DFT results

We ran r2SCAN+rVV10 on Nb₈Rh(110) (I4/mmm) (20.5 Å slab) and found that its density of states within about 0.2 eV of the Fermi level is 0.870 states/eV per atom.
When a neutral Ir vacancy (next to 4 Al and 7 Cu) in Ir2Cu3Al3 (P3m1) (32-atom cell, from the pure elements) is calculated with PBEsol, the formation energy is 1.18 eV.
When MgBe2Te3 (Cc) is calculated with PBEsol+D3(BJ), the mean electron effective mass is 0.36 m_e.
When a neutral Mg vacancy (8-fold site) in Mg3Pd4Al2 (P-3m1) (36-atom cell, from the pure elements) is calculated with AM05 (remark: doubtful: it includes the strain energy of another functional's geometry), the formation energy is 2.13 eV.
When a Se dopant on a Ge site in CaGeO₃ perovskite (Pnma) (1-in-8 replacement) is calculated with LDA, the computed widest gap near the Fermi level is 2.282 eV and the computed gap between filled and empty levels is 2.282 eV.
When a Ga dopant on an In site (site 4 of 4) in In₂BAs₃ (P3m1) (1-in-16 replacement) is calculated with r2SCAN+rVV10, the substitution energy is -0.43 eV.
When Ca₂ScCu₉ (C2/m) is calculated with vdW-DF2, the density of states within about 0.4 eV of the Fermi level is 0.579 states/eV per atom.
When CdZn4O5 (I-4) is calculated with PBEsol (remark: doubtful: the gap is so narrow that the bands may be inverted), the mean electron effective mass is 0.06 m_e.